crystal & symmetry & case & functional & field gradient Vzz at Al [10²¹ V/m²] & asymmetry η of the gradient at Al & quadrupole coupling of ²⁷Al [MHz] & frequency of ²⁷Al's highest NQR line [MHz] \\
\hline
RbAl$_{2}$F$_{7}$ & P2/c, no. 13 & element: Al & DFT-r2SCAN & -1.31 & 0.02 & 4.66 & 1.40 \\